Calculated properties

According to PBEsol on HSE06 geometries, an aluminum–oxygen divacancy (V_{Al}–V_{O}) in theta-aluminum oxide (C2/m, No. 12) (charge +1, spin 1, on the Al site with 4 O at a mean 1.77 Å and the O site with 3 Al at a mean 1.83 Å, about C1 symmetry, nucleus: Al with 6 O at 1.85 to 1.99 Å, 1.89 Å from the atom with the most spin, mean of 2 alike) has an aluminum-27 nuclear quadrupole coupling eQV_zz/h of 3.25 MHz and an atomic spin population (Voronoi partitioning) of -0.005 electrons. According to r2SCAN on HSE06 geometries, an aluminum-on-nitrogen antisite in wurtzite aluminum nitride (charge +1, spin 3/2, about C3v symmetry, nucleus: Al with 4 N at 1.85 to 1.95 Å and 1 Al at 2.61 Å, 4.58 Å from the atom with the most spin, mean of 3 alike) (remark: the sign means little, as η is near 1) has an aluminum-27 nuclear quadrupole coupling eQV_zz/h of -6.98 MHz.